DFT results

formula, symmetry, method, maximum site-projected spin moment [μB]
Li3VOF5, "P1, no. 1", DFT (r2SCAN), 0.803